According to SevenNet-l3i5 (machine-learned potential), ZnCd3O4 [P-43m] has a bulk modulus of 107 GPa.
According to GGA-PBEsol, Cd2HgS2Te [P3m1] has a bulk modulus of 52 GPa.
At the MACE-MPA-0 (machine-learned potential) level, Y3As2P [Immm] shows a bulk modulus of 80 GPa.
At the GGA-PBEsol level, ZnGeN2 [R3m] shows a bulk modulus of 166 GPa.
According to GGA-PBEsol, SnGeSi4 [Imm2] has a bulk modulus of 78 GPa.
According to MACE-MPA-0+D3(BJ) (machine-learned potential), In2TeSe [R3m] has a bulk modulus of 25 GPa.
According to PET-OMat-S (machine-learned potential), VGaO3 [R32] has a bulk modulus of 195 GPa.
According to GGA-PBEsol, CsRbSnBr6 [F-43m] has a bulk modulus of 12 GPa.
At the r²SCAN level, Nb6AlIr [Pm-3] shows a bulk modulus of 200 GPa.
According to PET-MAD-S 1.6 (machine-learned potential), In2Te5 [I4/m] has a bulk modulus of 16 GPa.
At the PET-OMat-S (machine-learned potential) level, Mn2SeTe [R3m] (remark: not the ground state) shows a bulk modulus of 35 GPa.
At the PET-OMAD-S (machine-learned potential) level, TaNbP2 [Cm] shows a bulk modulus of 189 GPa.
According to PET-OMat-S (machine-learned potential), V3AsP2 [Cmcm] has a bulk modulus of 152 GPa.
According to PET-OMat-S (machine-learned potential), Cs2Li2Br3Cl [P4mm] has a bulk modulus of 14 GPa.
According to PET-OMAD-S (machine-learned potential), SnSi4GeC6 [Cm] has a bulk modulus of 190 GPa.
According to GGA-PBE, GeSiO4 [P21/c] has a bulk modulus of 234 GPa.
At the GGA-PBEsol level, GaVC2 [P63mc] shows a bulk modulus of 172 GPa.
At the SevenNet-0 (machine-learned potential) level, GeSi3C3Sn [R3m] shows a bulk modulus of 131 GPa.
At the LDA level, HgCdTe2 [I-42d] shows a bulk modulus of 49 GPa.
According to PET-OMat-S+D3(BJ) (machine-learned potential), Sc3Al2N5 [Immm] has a bulk modulus of 225 GPa.
According to SevenNet-0 (machine-learned potential), In2Sn2O6IBr [Fmmm] has a bulk modulus of 90 GPa.
At the SevenNet-l3i5 (machine-learned potential) level, Hg2TeSe [P-4m2] shows a bulk modulus of 38 GPa.
At the PET-OMat-S (machine-learned potential) level, PtPd5Si3 [Amm2] shows a bulk modulus of 178 GPa.
At the SevenNet-0+D3(BJ) (machine-learned potential) level, Mg2CdZnS4 [P3m1] shows a bulk modulus of 62 GPa.